{"formula": "bare C54-TiSi2(001)", "case": "reaction HfCpCl3 → HfCl3* + C5H5* (HfCpCl3 = trichloro(cyclopentadienyl)hafnium), 1.57 nm² cell", "xc": "RPBE//r2SCAN+rVV10", "remark": "not checked against measurements; other bonds change too; the slab has a lower form", "reaction energy with the products still adsorbed, referenced to the separated reactants [eV]": -0.90}
{"formula": "clean m-HfO2(-111)", "case": "etch step SOCl2(g) → Cl (on 1 Hf) + SOCl (on 2 Hf and 1 O) (SOCl2 breaking its S-Cl bond), in-plane supercell area: 1.31 nm2", "xc": "HSE06-D3(BJ)//r2SCAN+rVV10", "remark": "not checked against measurements", "reaction energy referenced to the separated reactants [eV]": -3.05}
{"formula": "fluorinated bixbyite In2O3(111) surface with 3.4 bridging F/nm²", "case": "etch step *InF2 + HCl(g) → *InF2-Cl + H (on 1 O) (HCl splitting its H-Cl bond), lateral cell size: 1.78 nm²", "xc": "HSE06-D3(BJ)//r2SCAN+rVV10", "remark": "not checked against measurements", "ΔE_rxn from isolated reactants to product [eV]": -1.43}
{"formula": "MoBr(a) → Mo(a) + Br(a) step on a tetragonal MoSi2(112) slab with Si termination and a pre-existing O adlayer of 12.1 atoms per nm²", "case": "periodic surface cell of 1.24 square nanometres", "xc": "optB88-vdW//rev-vdW-DF2", "remark": "this method puts whole depositions too far uphill; the surface itself rearranges; the layer rearranges into a higher form than its reference, and a lower one may exist; an adsorbed atom has sunk below the surface; the layer has a lower arrangement that the search missed; may include a further rebuilding of the surface", "reaction energy with each species adsorbed separately [eV]": -0.23}
{"formula": "reaction NiCp(NO)* → Ni(Cp)* + NO* on Si-terminated NiSi2(111)", "xc": "RPBE//rev-vdW-DF2", "remark": "this method puts whole depositions too far uphill; the surface itself rearranges", "reaction energy with each species adsorbed separately [eV]": -0.32}
{"formula": "reaction NiCp2* → Ni(cyclo[CCHCHCHCH])(Cp)* + H* on Ni/Si-terminated NiSi(111)", "xc": "r2SCAN+rVV10//rev-vdW-DF2", "remark": "this method puts whole depositions too far uphill", "reaction energy with each species adsorbed separately [eV]": -1.97}
{"formula": "otherwise H-covered AlN(0001)", "case": "reaction NH2* + H* → NH3(g) (recombinative desorption) at two neighbouring top atoms (Al-NH2 and Al-H), H on three top atoms in four, 1.00 nm² cell", "xc": "RPBE//r2SCAN+rVV10", "remark": "not checked against measurements; the surface rearranged as it relaxed", "reaction energy to the separated products [eV]": 3.31}
{"formula": "conversion of the ring species cyclo[C(CHCH2)CHCHCHCH]* to cyclo[C(CHCH)CHCHCHCH]* with release of H* onto Al/Co-terminated CoAl(110)", "xc": "r2SCAN+rVV10//rev-vdW-DF2", "remark": "not checked against measurements; the slab's lower magnetic state isn't used", "reaction energy with each species adsorbed separately [eV]": -0.23}
{"formula": "otherwise H-covered 4H-SiC(0001) with bilayer steps", "case": "reaction Cl* + H* → HCl(g) (recombinative desorption) at two neighbouring atoms of a step's edge (C-Cl and C-H), 2.62 nm² cell", "xc": "HSE06-D3(BJ)//r2SCAN+rVV10", "remark": "not checked against measurements", "reaction energy to the separated products [eV]": 3.24}
{"formula": "conversion of adsorbed CCHCHCHCHC and adsorbed oxygen into adsorbed CCHCHCCHC and adsorbed OH on Ru(10-11)", "xc": "optB88-vdW//rev-vdW-DF2", "remark": "not checked against measurements", "reaction energy with each species adsorbed separately [eV]": 0.11}
{"formula": "amorphous SiO2 with 4.1 OH/nm²", "case": "reaction O-[C3H9Si]* + Hf(MeCp)2Me2 → O-Hf(MeCp)2Me* + [C3H9Si]Me (Hf(MeCp)2Me2 = dimethylbis(methylcyclopentadienyl)hafnium) at a full inhibitor layer of (dimethylamino)trimethylsilane (bound by SiMe3(NMe2) + H* → SiC3H9* + C2H7N; 2.8 per nm²), less one molecule per cell,, 1.45 nm² periodic slab model", "xc": "optB88-vdW//r2SCAN+rVV10", "remark": "not checked against measurements; one patch of a glass that a learned potential made; the slab has a lower form", "reaction energy with the products still adsorbed, referenced to the separated reactants [eV]": -1.64, "reaction energy including product desorption, relative to the separated reactants [eV]": -0.96}
{"formula": "slab of GaN(10-10) with one OH adsorbed at each top-layer Ga site and one H at each top-layer N site", "case": "etch step *Ga + *OH + HCl(g) → *Ga-Cl + H2O(g) (HCl turning OH into H2O), lateral cell size: 0.99 nm²", "xc": "RPBE//r2SCAN+rVV10", "remark": "not checked against measurements", "energy of reaction for infinitely separated reactants and products [eV]": -0.45, "reaction energy before product desorption (relative to isolated reactants) [eV]": -0.58, "desorption energy of the gas-phase product [eV]": 0.13}